Computed values

* LiGdSn [P6₃mc, No. 186], H at an interstitial site: r2SCAN meta-GGA (remark: in a cell of 24 atoms) binding energy of a single interstitial H atom 0.10 eV, relaxation volume Ω_rel of an interstitial hydrogen atom 0.3 Å^3
* Mg₃Cu₃Ga₈ [Immm, No. 71], H at an interstitial site: r2SCAN meta-GGA binding energy of a single interstitial H atom -0.63 eV, relaxation volume Ω_rel of an interstitial hydrogen atom 5.7 Å^3, ΔM_tot of the cell on adding one H atom 0.00 μ_B
* Pt₂PbSn [P6̄m2, No. 187], H at an interstitial site: r2SCAN meta-GGA binding energy of a single interstitial H atom -0.77 eV, relaxation volume Ω_rel of an interstitial hydrogen atom 7.1 Å^3, ΔM_tot of the cell on adding one H atom 0.00 μ_B
* L21 Ru₂FeSn, H at an interstitial site: r2SCAN meta-GGA binding energy of a single interstitial H atom -0.45 eV, relaxation volume Ω_rel of an interstitial hydrogen atom 3.3 Å^3, ΔM_tot of the cell on adding one H atom 0.11 μ_B, loss of net moment upon insertion of a single hydrogen atom -0.11 μ_B
* NbW [Pm3̄m, No. 221], H at an interstitial site: r2SCAN meta-GGA (remark: in a cell of 8 atoms) binding energy of a single interstitial H atom 0.16 eV, relaxation volume Ω_rel of an interstitial hydrogen atom 2.8 Å^3
* Ti₅N₆ [P3, No. 143], H at an interstitial site: revTPSS binding energy of a single interstitial H atom 1.14 eV, relaxation volume Ω_rel of an interstitial hydrogen atom -0.9 Å^3, ΔM_tot of the cell on adding one H atom 0.00 μ_B
* Mg₃ZnN [Pm3̄m, No. 221], H at an interstitial site: r2SCAN meta-GGA binding energy of a single interstitial H atom 0.12 eV, relaxation volume Ω_rel of an interstitial hydrogen atom 0.3 Å^3, ΔM_tot of the cell on adding one H atom 0.00 μ_B
* Y₂CoSi [P6₃/mmc, No. 194], H at an interstitial site: r2SCAN meta-GGA binding energy of a single interstitial H atom 1.08 eV, relaxation volume Ω_rel of an interstitial hydrogen atom -6.4 Å^3, ΔM_tot of the cell on adding one H atom 0.56 μ_B
* TiTaWC3 [P3m1], interstitial H: r2SCAN meta-GGA binding energy of a single interstitial H atom -1.39 eV, relaxation volume Ω_rel of an interstitial hydrogen atom 3.1 Å^3, ΔM_tot of the cell on adding one H atom 0.00 μ_B
* Ni3Ga3Si4 [Im-3m], interstitial H: r2SCAN meta-GGA binding energy of a single interstitial H atom -1.15 eV, relaxation volume Ω_rel of an interstitial hydrogen atom 7.1 Å^3, ΔM_tot of the cell on adding one H atom 0.00 μ_B
* Y₂PdZn₁₆ [R3m, No. 160], H at an interstitial site: r2SCAN meta-GGA (remark: in a cell of 19 atoms) binding energy of a single interstitial H atom -0.18 eV, relaxation volume Ω_rel of an interstitial hydrogen atom 1.2 Å^3
* Ni₇CuSi₁₆ [Fm3̄m, No. 225], H at an interstitial site: r2SCAN meta-GGA (remark: in a cell of 24 atoms) binding energy of a single interstitial H atom -1.57 eV, relaxation volume Ω_rel of an interstitial hydrogen atom 6.6 Å^3
* Sc₄ZrN₄ [C2/m, No. 12], H at an interstitial site: revTPSS (remark: in a cell of 18 atoms) binding energy of a single interstitial H atom 0.93 eV, relaxation volume Ω_rel of an interstitial hydrogen atom -0.5 Å^3
* Ni₈Zn₃Si₁₃ [R3̄, No. 148], H at an interstitial site: r2SCAN meta-GGA binding energy of a single interstitial H atom -0.95 eV, relaxation volume Ω_rel of an interstitial hydrogen atom 3.3 Å^3, ΔM_tot of the cell on adding one H atom 0.00 μ_B
* Heusler Ru₂TiGa [Fm3̄m, No. 225], H at an interstitial site: r2SCAN meta-GGA binding energy of a single interstitial H atom -0.10 eV, relaxation volume Ω_rel of an interstitial hydrogen atom 3.3 Å^3, ΔM_tot of the cell on adding one H atom 0.00 μ_B
* Co2IrPd6Pt [P4/mmm], interstitial H: r2SCAN meta-GGA binding energy of a single interstitial H atom 0.16 eV, relaxation volume Ω_rel of an interstitial hydrogen atom 1.6 Å^3, ΔM_tot of the cell on adding one H atom -1.99 μ_B, loss of net moment upon insertion of a single hydrogen atom 1.99 μ_B
* Sr₂La₂Sc₂GeSiO₁₂ [R3, No. 146], H at an interstitial site: r2SCAN meta-GGA binding energy of a single interstitial H atom -3.07 eV, relaxation volume Ω_rel of an interstitial hydrogen atom 5.3 Å^3, ΔM_tot of the cell on adding one H atom 1 μ_B
* NiCu₇ [Fm3̄m, No. 225], H at an interstitial site: r2SCAN meta-GGA binding energy of a single interstitial H atom -0.24 eV, relaxation volume Ω_rel of an interstitial hydrogen atom 2.8 Å^3, ΔM_tot of the cell on adding one H atom 0.00 μ_B
* ZrNi₃Zn₉ [C2/m, No. 12], H at an interstitial site: r2SCAN meta-GGA binding energy of a single interstitial H atom 0.00 eV, relaxation volume Ω_rel of an interstitial hydrogen atom 2.4 Å^3, ΔM_tot of the cell on adding one H atom 0.00 μ_B
* TiBe₂C₂ [P3̄m1, No. 164], H at an interstitial site: r2SCAN meta-GGA binding energy of a single interstitial H atom -1.35 eV, relaxation volume Ω_rel of an interstitial hydrogen atom 2.8 Å^3, ΔM_tot of the cell on adding one H atom 0.00 μ_B
* Au₃GaAl₈ [Pm3̄m, No. 221], H at an interstitial site: revTPSS (remark: in a cell of 12 atoms) binding energy of a single interstitial H atom -1.08 eV, relaxation volume Ω_rel of an interstitial hydrogen atom 7.4 Å^3
* CaAu₄ZnIn [I4̄m2, No. 119], H at an interstitial site: MS2 (remark: in a cell of 14 atoms) binding energy of a single interstitial H atom -0.57 eV, relaxation volume Ω_rel of an interstitial hydrogen atom 2.2 Å^3
* Zr₃Os₃BP₂ [P6̄2m, No. 189], H at an interstitial site: DFT (PBEsol) binding energy of a single interstitial H atom -0.18 eV, relaxation volume Ω_rel of an interstitial hydrogen atom 3.0 Å^3, ΔM_tot of the cell on adding one H atom 0.00 μ_B
* Au₂In₃Sn [Pn3̄m, No. 224], H at an interstitial site: r2SCAN meta-GGA binding energy of a single interstitial H atom -1.00 eV, relaxation volume Ω_rel of an interstitial hydrogen atom 11.4 Å^3, ΔM_tot of the cell on adding one H atom 0.00 μ_B